Computed values

crystal, space group, theory, heat of formation [eV per atom]
Na9AsTe3, Pm-3m, DFT (r2SCAN), -0.92